the reaction MoHCp(CO)3* → MoCp(CO)3* + H* on Mo(110) precovered with 11.4 O per nm² (cell cross-section 1.75 nm^2) was studied in harmonic transition-state theory on r2SCAN+rVV10//rev-vdW-DF2 (remark: the same calculation in rev-vdW-DF2 missed its lab check on clean surfaces' barriers; a bond is so stretched that an adsorbate may be little more than its pieces; it may split as it lands; the layer has a lower arrangement that the search missed; may be too fast, as any rise to the separated fragments isn't counted), where its log10 of the forward rate constant in s⁻¹ (200 °C) equals 5.9, its log10 of the forward rate constant in s⁻¹ (300 °C) equals 7.2 and its log10 of the forward rate constant in s⁻¹ (400 °C) equals 8.0.
the reaction Ti(N(CH3)2)2Cl2* + SiI3* → Ti(N(CH3)2)2Cl* + SiClI3* on Si-terminated C49-TiSi2(021) (axes a < c < b) was studied in harmonic transition-state theory on rev-vdW-DF2 (remark: this method missed its lab check on barriers; the surface itself rearranges; an adsorbate has partly split; further bonds break past the saddle), where its log10 of the forward rate constant in s⁻¹ (200 °C, per site at unit coverages) equals -0.9, its log10 of the forward rate constant in s⁻¹ (300 °C, per site at unit coverages) equals 1.7 and its log10 of the forward rate constant in s⁻¹ (400 °C, per site at unit coverages) equals 3.5.
the surface reaction Al(CH$_3$)$_2$(ads) + RhCl(CO)$_2$(ads) → Al(CH$_3$)$_2$Cl(ads) + Rh(CO)$_2$(ads) on Rh(211) was studied in harmonic transition-state theory on rev-vdW-DF2 (remark: this method missed its lab check on barriers; further bonds break past the saddle), where its log10 of the forward rate constant in s⁻¹ (200 °C, per site at unit coverages) equals 9.9, its log10 of the forward rate constant in s⁻¹ (300 °C, per site at unit coverages) equals 10.3, its log10 of the forward rate constant in s⁻¹ (400 °C, per site at unit coverages) equals 10.6 and its log10 of the backward rate constant in s⁻¹ (300 °C, per site at unit coverages) equals 10.0.
H atom transfer from adsorbed CH$_3$CCH$_3$ to the Al-terminated NiAl(100) surface, leaving CH$_3$CCH$_2$* was studied in harmonic transition-state theory on RPBE//rev-vdW-DF2, where its log10 of the forward rate constant in s⁻¹ (200 °C) equals 3.2, its log10 of the forward rate constant in s⁻¹ (300 °C) equals 5.0, its log10 of the forward rate constant in s⁻¹ (400 °C) equals 6.2 and its log10 of the backward rate constant in s⁻¹ (300 °C, per site at unit coverages) equals 1.9.
HCOOH* → HCO* + OH* on CH$_2$CHCH$_2$-precovered Ir(211) (1.8 CH$_2$CHCH$_2$/nm²) (cell cross-section 1.09 nm^2) was studied in harmonic transition-state theory on rev-vdW-DF2 (remark: this method missed its lab check on clean surfaces' barriers), where its log10 of the forward rate constant in s⁻¹ (200 °C) equals 7.3, its log10 of the forward rate constant in s⁻¹ (300 °C) equals 8.2, its log10 of the forward rate constant in s⁻¹ (400 °C) equals 8.8 and its log10 of the backward rate constant in s⁻¹ (300 °C, per site at unit coverages) equals 1.3.
Within harmonic transition-state theory on RPBE//rev-vdW-DF2, the reaction Ni(iPr-amd)2* → Ni(iPr-amd)* + iPr-amd* on Ni/Si-terminated NiSi(111) precovered with 3.9 I per nm² (1.54 nm² cell, iPr-amd: N,N'-diisopropylacetamidinate) (remark: the surface itself rearranges; the layer rearranges into a higher form than its reference, and a lower one may exist; close to its periodic image, so may depend on the cell's size; the path may rise further; a lower path may have been missed; getting through the layer probably has a higher barrier; only an estimate, as no saddle converged; may be too fast, as any rise to the separated fragments isn't counted; the reactant is unbound in this method, so this means little) is found to have a log10 of the forward rate constant in s⁻¹ (200 °C) of -29.0, a log10 of the forward rate constant in s⁻¹ (300 °C) of -22.7 and a log10 of the forward rate constant in s⁻¹ (400 °C) of -18.3.
the conversion of surface-bound cyclo[CCHCHCHCH] to surface-bound cyclo[CCCHCHCH] and one hydrogen adatom on the scandium/silicon-terminated (010) face of ScSi (cell edges c < a < b) was studied in harmonic transition-state theory on RPBE//rev-vdW-DF2, where its log10 of the forward rate constant in s⁻¹ (200 °C) equals -1.2, its log10 of the forward rate constant in s⁻¹ (300 °C) equals 1.3, its log10 of the forward rate constant in s⁻¹ (400 °C) equals 3.1 and its log10 of the backward rate constant in s⁻¹ (300 °C, per site at unit coverages) equals 3.2.
Within harmonic transition-state theory on RPBE//rev-vdW-DF2, the reaction Al(CH3)2Cl* → Al(CH3)2* + Cl* on Al-terminated RuAl(100) precovered with 13.0 F per nm² (1.07 nm² cell) (remark: the surface itself rearranges; the layer rearranges into a higher form than its reference, and a lower one may exist; an adsorbed state may be short-lived; may be too fast, as any rise to the separated fragments isn't counted) is found to have a log10 of the forward rate constant in s⁻¹ (200 °C) of 7.5, a log10 of the forward rate constant in s⁻¹ (300 °C) of 8.3 and a log10 of the forward rate constant in s⁻¹ (400 °C) of 8.9.
Within harmonic transition-state theory on rev-vdW-DF2, the AlHBr* → AlH* + Br* step on Al-terminated D0₂₃-ZrAl$_3$(110) (remark: this method missed its lab check on barriers) is found to have a log10 of the forward rate constant in s⁻¹ (200 °C) of 11.5, a log10 of the forward rate constant in s⁻¹ (300 °C) of 11.8, a log10 of the forward rate constant in s⁻¹ (400 °C) of 12.0 and a log10 of the backward rate constant in s⁻¹ (300 °C, per site at unit coverages) of 10.6.
the reaction Ru(CH2CHCHCH2)(PhEt)* → Ru(PhEt)* + CH2CHCHCH2* on Ru(0001) precovered with 3.8 NH per nm² (1.59 nm² cell, PhEt: ethylbenzene) was studied in harmonic transition-state theory on optB88-vdW//rev-vdW-DF2 (remark: the same calculation in rev-vdW-DF2 missed its lab check on clean surfaces' barriers; a bond is so stretched that an adsorbate may be little more than its pieces; the barrier may be far too high, as the path may not begin at the reactant's lowest pose; DFT didn't follow the whole path; may be too fast, as any rise to the separated fragments isn't counted), where its log10 of the forward rate constant in s⁻¹ (200 °C) equals 4.5, its log10 of the forward rate constant in s⁻¹ (300 °C) equals 5.9 and its log10 of the forward rate constant in s⁻¹ (400 °C) equals 6.9.
Within harmonic transition-state theory on optB88-vdW//rev-vdW-DF2, the surface reaction AlHI* → AlI* + H* over θ-CuAl$_2$(101) (Al/Cu termination) (remark: the same calculation in rev-vdW-DF2 missed its lab check on barriers; the saddle has no imaginary mode on a rigid slab) is found to have a log10 of the forward rate constant in s⁻¹ (200 °C) of 9.5, a log10 of the forward rate constant in s⁻¹ (300 °C) of 10.0, a log10 of the forward rate constant in s⁻¹ (400 °C) of 10.4 and a log10 of the backward rate constant in s⁻¹ (300 °C, per site at unit coverages) of 9.0.
Within harmonic transition-state theory on r2SCAN+rVV10//rev-vdW-DF2, the elementary step CH$_2$C(C)NCCHN* → CHC(C)NCCHN* + H* at the Co/Si-terminated (110) surface of CoSi$_2$ (remark: the same calculation in rev-vdW-DF2 missed its lab check on barriers) is found to have a log10 of the forward rate constant in s⁻¹ (200 °C) of 7.5, a log10 of the forward rate constant in s⁻¹ (300 °C) of 8.5, a log10 of the forward rate constant in s⁻¹ (400 °C) of 9.2 and a log10 of the backward rate constant in s⁻¹ (300 °C, per site at unit coverages) of 9.2.
Within harmonic transition-state theory on optB88-vdW//rev-vdW-DF2, H atom transfer from adsorbed AlH$_2$(CH$_2$CHCH$_2$) to the Al-terminated Ni$_2$Al$_3$(10$\bar{1}$1) surface, leaving AlH(CH$_2$CHCH$_2$)* (remark: the same calculation in rev-vdW-DF2 missed its lab check on barriers; the barrier may be too low, as DFT didn't follow the whole path) is found to have a log10 of the forward rate constant in s⁻¹ (200 °C) of 8.6, a log10 of the forward rate constant in s⁻¹ (300 °C) of 9.5, a log10 of the forward rate constant in s⁻¹ (400 °C) of 10.1, a log10 of the backward rate constant in s⁻¹ (300 °C, per site at unit coverages) of 6.2 and a log10 of the reaction probability per collision from the gas (300 °C) of 0.0.
Within harmonic transition-state theory on optB88-vdW//rev-vdW-DF2, the reaction HfF* + H* → Hf* + HF* on Si-terminated HfSi(210) (axes b < c < a) (remark: the same calculation in rev-vdW-DF2 missed its lab check on barriers; a lower minimum lies just before the saddle) is found to have a log10 of the forward rate constant in s⁻¹ (200 °C, per site at unit coverages) of -15.9, a log10 of the forward rate constant in s⁻¹ (300 °C, per site at unit coverages) of -10.9 and a log10 of the forward rate constant in s⁻¹ (400 °C, per site at unit coverages) of -7.3.
the reaction HfCp2* + H* → Hf(Cp)* + CpH* on Hf/N-terminated HfN(100) was studied in harmonic transition-state theory on RPBE//rev-vdW-DF2 (remark: only an estimate, as no saddle converged), where its log10 of the forward rate constant in s⁻¹ (200 °C, per site at unit coverages) equals -15.1, its log10 of the forward rate constant in s⁻¹ (300 °C, per site at unit coverages) equals -10.1, its log10 of the forward rate constant in s⁻¹ (400 °C, per site at unit coverages) equals -6.6 and its log10 of the backward rate constant in s⁻¹ (300 °C, per site at unit coverages) equals -4.8.